Simulation summary

When Mg on Al's site next to Sr on La's site in rhombohedral LaAlO3 [R-3c] (charge 0, atom: Sr with 12 O at 2.58 to 2.89 Å and 2 Al at 3.24 to 3.25 Å, part of the defect) is calculated with r²SCAN ΔSCF (remark: such values missed their lab check, which had only other elements), the core-level Sr 3d binding-energy shift (relative to Sr on La's site at charge -1) is 0.42 eV, the initial-state part of the Sr 3d shift (relative to Sr on La's site at charge -1) is 0.41 eV and the final-state (screening) part of the Sr 3d shift (relative to Sr on La's site at charge -1) is 0.01 eV.
When Sr on Zr's site next to interstitial H in monoclinic ZrO2 [P21/c] (charge -1, atom: Sr with 7 O at 2.29 to 2.46 Å, part of the defect) is calculated with r²SCAN ΔSCF (remark: such values missed their lab check, which had only other elements), the core-level Sr 3d binding-energy shift (relative to Sr on Zr's site at charge -2) is 0.33 eV, the initial-state part of the Sr 3d shift (relative to Sr on Zr's site at charge -2) is 0.29 eV and the final-state (screening) part of the Sr 3d shift (relative to Sr on Zr's site at charge -2) is 0.04 eV.